Calculated properties

According to PBEsol, Ca2RuH6 (Fm-3m) (on the lattice of Sr2RuH6) has a mean electron effective mass of 0.70 electron masses.
At the r2SCAN+D3(BJ) level, CdIn4P4Se (R3m, rhombohedral) shows a mean electron effective mass of 0.08 electron masses.
According to mBJ, perovskite potassium zinc fluoride (Pm-3m, cubic) has a mean electron effective mass of 0.57 electron masses.
At the HSE06 level, Pb5Se4Te (R3m, rhombohedral) shows a mean electron effective mass of 0.39 electron masses.
According to PBEsol, Mg2Zn5Se7 (R3m, rhombohedral) has a mean electron effective mass of 0.12 electron masses.
According to LDA, HgP2 (Pna2_1, orthorhombic) (remark: doubtful) has a mean electron effective mass of 0.60 electron masses.
At the r2SCAN level, In4GeP2S (I-42m, tetragonal) shows a mean electron effective mass of 0.06 electron masses.
According to PBEsol, Li2CuAsS4 (I-42m, tetragonal) has a mean electron effective mass of 0.38 electron masses.